Simulation summary

| formula | case | method | remark | energy of the proposed path's top above the adsorbed reactant [eV] |
|---|---|---|---|---|
| the reaction SiCl2CH3* → SiClCH3* + Cl* on Si-terminated tetragonal MoSi2(112) | - | rev-vdW-DF2 | this method missed its lab check; no saddle, as the path falls straight to the products | 0.37 |
| Al(CH$_{3}$)Br(a) → AlBr(a) + CH$_{3}$(a) on the tungsten (110) surface | - | RPBE//rev-vdW-DF2 | a bond is so stretched that an adsorbate may be little more than its pieces; the barrier may be far too high, as the path may not begin at the reactant's lowest pose; no saddle, as the path falls straight to the products | 0.40 |
| elementary step MoOCl$_{4}$* → MoOCl$_{3}$* + Cl* on NH-covered Mo(110) with 5.3 preadsorbed NH per nm² | supercell area of 1.12 nm² | optB88-vdW//rev-vdW-DF2 | the same calculation in rev-vdW-DF2 missed its lab check on clean surfaces' barriers; the layer rearranges into a higher form than its reference, and a lower one may exist; a pose with a barely broken bond is lower; an adsorbed state may be short-lived; it may split as it lands; no saddle, as the path falls straight to the products | 0.03 |
| reaction RhCp(CO)2* → Rh(CO)2* + (Cp)* on Rh(211) | - | optB88-vdW//rev-vdW-DF2 | the same calculation in rev-vdW-DF2 missed its lab check; a bond is so stretched that an adsorbate may be little more than its pieces; it probably has a faster way to split; no saddle was found on the path | 0.23 |